DFT results

interface between ScGa2 and 6H-SiC(000-1); r²SCAN with HSE06 band edges (remark: this method failed its lab check); electron barrier: 1.16 eV; hole barrier: 1.75 eV
interface between YH2 and GaAs(100); r²SCAN with HSE06 band edges (remark: this method failed its lab check); electron barrier: 0.30 eV; hole barrier: 0.93 eV